Simulation summary

- Mg₆Hg₅ [Ibam, No. 72]: r²SCAN, for the best-conducting or the mean polarisation energy of the first plasmon for the polarisation of highest conductivity or averaged over polarisations 9.69 eV
- TaSeS [P6₃/mmc, No. 194]: r²SCAN, for the best-conducting or the mean polarisation (remark: above a zero of ε1 at 1.91 eV that is too damped to count) energy of the first plasmon for the polarisation of highest conductivity or averaged over polarisations 21.72 eV
- HgTaS2 [Pmc21], wavelength: 1200, thickness: 10: r²SCAN+rVV10, for the best-conducting or the mean polarisation energy of the first plasmon for the polarisation of highest conductivity or averaged over polarisations 2.07 eV
- ZrRu₂Be [Fm-3m, No. 225], wavelength: 633, thickness: 10: r²SCAN, for the best-conducting or the mean polarisation energy of the first plasmon for the polarisation of highest conductivity or averaged over polarisations 15.92 eV
- BaHg₂CdZn [P4/nmm, No. 129]: r²SCAN, for the best-conducting or the mean polarisation energy of the first plasmon for the polarisation of highest conductivity or averaged over polarisations 8.76 eV
- LiCuAl₂ [Fm-3m, No. 225]: r²SCAN, for the best-conducting or the mean polarisation (remark: above a zero of ε1 at 0.85 eV that is too damped to count) energy of the first plasmon for the polarisation of highest conductivity or averaged over polarisations 15.40 eV
- Lu₂NiRu [Fm-3m, No. 225], wavelength: 633, thickness: 10: PBEsol, for the best-conducting or the mean polarisation energy of the first plasmon for the polarisation of highest conductivity or averaged over polarisations 11.63 eV
- PdTlPb [F-43m], wavelength: 633, thickness: 10: PBEsol, for the best-conducting or the mean polarisation energy of the first plasmon for the polarisation of highest conductivity or averaged over polarisations 11.08 eV
- KNaAu [Pnma, No. 62]: r²SCAN, for the best-conducting or the mean polarisation energy of the first plasmon for the polarisation of highest conductivity or averaged over polarisations 2.89 eV
- moncheite (platinum ditelluride): r²SCAN, for the best-conducting or the mean polarisation energy of the first plasmon for the polarisation of highest conductivity or averaged over polarisations 19.24 eV
- Sc2Cd6SnC [R3m]: r²SCAN, for the best-conducting or the mean polarisation energy of the first plasmon for the polarisation of highest conductivity or averaged over polarisations 9.90 eV
- Lu₃B₂N₃ [Cmmm, No. 65]: r²SCAN, for the best-conducting or the mean polarisation energy of the first plasmon for the polarisation of highest conductivity or averaged over polarisations 1.68 eV